Calculated properties

An O atom (bonded to 1 In and 2 Ga; 2.52 Å from the defect) at an O vacancy holding one H (charge +1; as H on metal; the missing O was bonded to 2 In and 2 Zn; nearest metals Zn at 1.8 Å, Zn at 1.8 Å, In at 2.6 Å, In at 2.7 Å and Ga at 2.8 Å) in a-InGaZnO4 (cooling rate 270 K/ps) was studied in DFT (r2SCAN) (remark: such values missed their lab check; a learned potential made the glass), where its ¹⁷O quadrupole coupling C_Q (eQV_zz/h) equals 4.73 MHz and its EFG asymmetry parameter η equals 0.40.